DFT results

Al2FeLa3O9 (Cmmm) by rev-vdW-DF2 (remark: doubtful: it includes the strain energy of another functional's geometry) => formation energy from the elements -3.25 eV atom⁻¹
ordered Zr0.25Hf0.75O2 (Cm) by DFT (LDA) (remark: doubtful: it includes the strain energy of another functional's geometry) => formation energy from the elements -3.88 eV atom⁻¹
C3GeSn4 (P-43m) by MACE-MPA-0 (machine-learned potential) => formation energy from the elements 0.69 eV atom⁻¹
InLa2LuO6 (R3) by DFT-r2SCAN => formation energy from the elements -3.25 eV atom⁻¹